Calculated properties

* low-density amorphous InGaZnO₄ (4.75 g/cm³), O atom (bonded to 1 In, 1 Ga and 2 Zn at 1.90 to 2.29 Å), quenched structure 8, no defects: LAK on r2SCAN geometries (remark: such values missed their lab check; a learned potential made the glass) oxygen-17 quadrupolar coupling C_Q -2.22 MHz